DFT results

1. Ta$_7$V [Pmmm]: mBEEF density of states within about 0.2 eV of the Fermi level 1.428 states/eV per atom
2. V$_2$RhCo [P4/mmm]: SCAN density of states within about 0.2 eV of the Fermi level 1.123 states/eV per atom, mean Fermi velocity 3.305 10⁵ m/s
3. Cr$_3$Ge [Pm$\bar{3}$n], +1% uniaxial strain along [111], other dimensions held: AM05 density of states within about 0.2 eV of the Fermi level 0.756 states/eV per atom, energy relative to the unstrained cell 1.529 meV/atom, uniaxial stress, positive in tension 4.273 GPa
4. MnPtNiAl [F$\bar{4}$3m], at 4 GPa: DFT (LDA) density of states within about 0.2 eV of the Fermi level 0.624 states/eV per atom, mean Fermi velocity 4.527 10⁵ m/s, spin polarisation near the Fermi level -29.28 %, largest spin moment on one atom 3.270 μB
5. TiNbSb [I4/mmm]: r²SCAN+rVV10 density of states within about 0.2 eV of the Fermi level 0.669 states/eV per atom
6. RuPt2NiAl4 [Cmmm]: TPSS density of states within about 0.2 eV of the Fermi level 0.334 states/eV per atom
7. Pd4Ag5 [Immm], +3% biaxial strain in the (100) plane: r²SCAN+D3(BJ)-ATM density of states within about 0.2 eV of the Fermi level 0.433 states/eV per atom
8. Hf$_4$Mn [Ibam]: rMS-RPBEl density of states within about 0.2 eV of the Fermi level 1.095 states/eV per atom, spin polarisation near the Fermi level -8.26 %, largest spin moment on one atom 1.398 μB
9. Nb$_4$CrOsB$_4$ [P4/m]: OFR2 density of states within about 0.2 eV of the Fermi level 0.474 states/eV per atom
10. La$_4$PdAg$_3$ [Pmm2], +1.5% biaxial strain in the (001) plane: DFT-PBEsol density of states within about 0.2 eV of the Fermi level 0.976 states/eV per atom, energy relative to the unstrained cell 2.000 meV/atom, mean in-plane stress, positive in tension 0.874 GPa
11. AgZrBi$_2$Te$_4$ [P2/m], at 2 GPa: DFT-r2SCAN (remark: doubtful) density of states within about 0.2 eV of the Fermi level 0.488 states/eV per atom
12. CoCuSn2 [P-3m1]: DFT-PBEsol density of states within about 0.2 eV of the Fermi level 0.623 states/eV per atom, mean Fermi velocity 5.716 10⁵ m/s
13. Nb8Au [I4/mmm]: r²SCAN+SOC density of states within about 0.2 eV of the Fermi level 0.850 states/eV per atom
14. Cu$_2$NiSn [P4/mmm]: DFT-r2SCAN density of states within about 0.2 eV of the Fermi level 0.421 states/eV per atom, mean Fermi velocity 7.414 10⁵ m/s
15. HfTi$_2$Ta$_2$N$_5$ [R$\bar{3}$m], on the lattice of HfTi2Mo2N5: DFT (LDA) (remark: doubtful) density of states within about 0.2 eV of the Fermi level 0.364 states/eV per atom
16. Pt$_2$Pd$_3$Cu [P4/mmm]: DFT-r2SCAN density of states within about 0.2 eV of the Fermi level 1.431 states/eV per atom
17. WAs [P6$_3$/mmc]: DFT (LDA) density of states within about 0.2 eV of the Fermi level 0.770 states/eV per atom
18. Ba2IrAu [R3m]: DFT-HSE06 (remark: doubtful: the average over energy may be far from the value at the Fermi level itself, and can even change the other way) density of states within about 0.2 eV of the Fermi level 0.510 states/eV per atom
19. InLaPd$_2$ [R$\bar{3}$m]: vdW-DF-cx density of states within about 0.2 eV of the Fermi level 0.541 states/eV per atom, mean Fermi velocity 5.766 10⁵ m/s
20. Hf$_2$MnOs$_3$ [R$\bar{3}$m]: mBEEF density of states within about 0.2 eV of the Fermi level 0.674 states/eV per atom, spin polarisation near the Fermi level -3.51 %, largest spin moment on one atom 3.054 μB
21. TiNi$_2$Ga [P4/mmm]: HSEsol density of states within about 0.2 eV of the Fermi level 0.488 states/eV per atom, mean Fermi velocity 3.804 10⁵ m/s, shear modulus (Hill average) 66.57 GPa, Young's modulus (Hill average) 177.5 GPa, elastic constant C11 241.8 GPa, elastic constant C12 166.6 GPa
22. Y$_3$Pt$_2$AuIn$_3$ [P$\bar{6}$2m]: v2-sregTM density of states within about 0.2 eV of the Fermi level 0.517 states/eV per atom
23. HfTiV$_2$N$_4$ [Pmm2]: AM05 density of states within about 0.2 eV of the Fermi level 0.619 states/eV per atom
24. Zr$_2$CuAsP [P3m1], at 2.5 GPa: r²SCAN+SOC density of states within about 0.2 eV of the Fermi level 0.462 states/eV per atom
25. MnP-type MoAs [Pnma]: DFT-r2SCAN density of states within about 0.2 eV of the Fermi level 0.539 states/eV per atom
26. ZnNbF$_6$ [Fm$\bar{3}$m], -1.5% biaxial strain in the (001) plane: DFT-r2SCAN (remark: doubtful: the average over energy may be far from the value at the Fermi level itself, and can even change the other way) density of states within about 0.2 eV of the Fermi level 1.843 states/eV per atom
27. YNi$_4$SnAl$_2$ [R$\bar{3}$m], on the lattice of YNi4GaAl2: DFT-r2SCAN density of states within about 0.2 eV of the Fermi level 0.541 states/eV per atom, shear modulus (Hill average) 53.48 GPa, Young's modulus (Hill average) 143.1 GPa, elastic constant C11 268.6 GPa, elastic constant C12 134.1 GPa, elastic constant C13 116.6 GPa
28. RhNi3Cu4 [I4/mmm], at 15 GPa: DFT-HSE06 density of states within about 0.2 eV of the Fermi level 0.341 states/eV per atom, spin polarisation near the Fermi level -36.08 %, largest spin moment on one atom 0.841 μB
29. TiC [P$\bar{6}$m2], on the lattice of WC: DFT-HSE06 density of states within about 0.2 eV of the Fermi level 0.125 states/eV per atom
30. Re$_2$MoTe$_6$ [C2/m], at 6 GPa: HLE17 density of states within about 0.2 eV of the Fermi level 0.564 states/eV per atom
31. La2Cu2PbSn [P-6m2], +1.6% biaxial strain in the (0001) plane, other dimensions held: DFT (LDA) density of states within about 0.2 eV of the Fermi level 0.306 states/eV per atom, energy relative to the unstrained cell 7.700 meV/atom, mean in-plane stress, positive in tension 3.154 GPa
32. B8 AlAs, +2% biaxial strain in the (0001) plane, other dimensions held: r²SCAN+D3(BJ) density of states within about 0.2 eV of the Fermi level 0.133 states/eV per atom, energy relative to the unstrained cell 9.449 meV/atom, mean in-plane stress, positive in tension 4.197 GPa